compound & symmetry & system & functional & density of states within about 0.4 eV of the Fermi level [states/eV per atom] \\
\hline
cubic ThB$_6$ & Pm$\bar{3}$m, no. 221 & - & AM05 & 0.252 \\
cubic InTe & Fm$\bar{3}$m, no. 225 & neutral Te vacancy defect, 32-atom cell & PBEsol & 0.396 \\